Within LAK + Landauer transport, Zn solutes at the coherent Σ3 (112) twin, tilt axis [1-10], in bcc Mo (sitting substitutionally on Mo positions, solute excess counted as 1.37 solute atoms per nm²) (remark: the same calculation in r2SCAN missed its lab check on pure metals' clean boundaries; may not be converged) is found to have a change in specific resistance relative to the clean grain boundary of 0.088 fΩ m², an AR of 0.764 fΩ m², an average probability of electron reflection of 46.8 % and a Landauer–Büttiker conductance per unit area of 0.6129 ×10¹⁵ S/m².

Within LAK + Landauer transport, silicon at the symmetric [1-10] tilt boundary Σ3 (112) of fcc copper (sitting substitutionally on Cu positions, solute excess counted as 3.19 solute atoms per nm²) (remark: the same calculation in r2SCAN missed its lab check on pure metals' clean boundaries; may not be converged) is found to have a change in specific resistance relative to the clean grain boundary of 0.152 fΩ m², an AR of 0.261 fΩ m², an average probability of electron reflection of 22.7 % and a Landauer–Büttiker conductance per unit area of 0.8691 ×10¹⁵ S/m².